First-principles data

| Formula | Symmetry | Theory | E_f [eV/atom] | lab value |
|---|---|---|---|---|
| C15 ScAl2 | - | PET-OMat-S (machine-learned potential) | -0.5 | formation enthalpy = -141.6 kJ/mol (reaction calorimetry) |
| Tl2MnC2O6 | #148 | PBE+U | -1.7 | - |